Computed values

| Formula | System | Functional | Product bond length r(Si–N) for the newly formed bond [Å] | Product bond length r(H–O) for the newly formed bond [Å] |
|---|---|---|---|---|
| (101)-oriented alpha-cristobalite SiO2 with a silanol number of 4.9 OH/nm2 (all single silanols) | reaction O-SiH2(NMe2)* + NH3 → O-SiH2(NH2)* + HNMe2 (co-reactant's ligand exchange; following O-H* + SiH2(NMe2)2 → O-SiH2(NMe2)* + HNMe2; the grafted Si is bonded to one O of the surface), 1.63 nm² surface cell | r2SCAN+rVV10 | 1.72 | 0.99 |